DFT results

Au4Rb4Se2TeS (space group Imm2, orthorhombic); r2SCAN0; theoretical direct gap E_g,dir: 3.857 eV
Bi2CaAg4 (space group R-3m, rhombohedral); r²SCAN; lowest q = 0 optical phonon frequency ν_opt (minus sign if imaginary): 35.56 cm⁻¹
BaSrAsI (space group R3m); optB88-vdW; average electron effective mass: 0.48 mₑ
NbSe2H (space group R3m, rhombohedral); HSE06+D3; cell volume per atom: 16.6 Å3/atom
4H-Ge (space group P63/mmc), -2.4% uniaxial strain along [11-20], other dimensions held; HSE06; mean nearest-neighbour distance: 2.431 Å; shortest Ge–neighbor distance in the first coordination shell: 2.431 Å; largest Ge–ligand distance in the first coordination shell: 2.466 Å
6H-SiC, +0.5% (10-10) biaxial strain; HSE06; theoretical direct gap E_g,dir: 4.140 eV [experiment: unstrained SiC (cubic, F-43m): smallest direct gap 6.0 eV (300 K)]
GaIn4P4As (space group I-4m2, tetragonal), at p = 1 GPa; PBEsol; theoretical direct gap E_g,dir: 0.500 eV
GaGeO3 (space group P-31m, trigonal), uniaxial strain ε = -2.4% along [11-20]; PBEsol; energy relative to the unstrained structure: 4.762 meV atom⁻¹; uniaxial stress (tension positive): -5.004 GPa
Bi2Mg2NaRb (space group P4mm, tetragonal); PBEsol; c33: 17.31 GPa; c44: 5.85 GPa; Poisson's ratio (Voigt–Reuss–Hill average): 0.269; longitudinal acoustic velocity (polycrystalline average): 2.501 km s⁻¹; polycrystalline transverse sound velocity: 1.405 km s⁻¹; Debye temperature from elastic wave velocities: 145.4 K
HfZr2Ga3Al6 (space group Fmmm); MACE-MPA-0 (machine-learned potential); polycrystalline transverse sound velocity: 3.653 km s⁻¹; Debye temperature from elastic wave velocities: 465.5 K
Zn2CuAg (space group Pmmn, orthorhombic), lattice parameters set to PdCuZn2 values; PBEsol; electron-phonon mass enhancement parameter λ: 0.321; electron mean free path at 300 K: 18.59 nm
Zn2CoY3 (space group P4/mmm, tetragonal); PBEsol+SOC; N(E) within ~0.2 eV of E_F: 0.807 states/eV per atom; largest local spin magnetic moment μ_spin: 0.802 Bohr magnetons; magnitude of the largest atomic orbital magnetic moment: 0.058 Bohr magnetons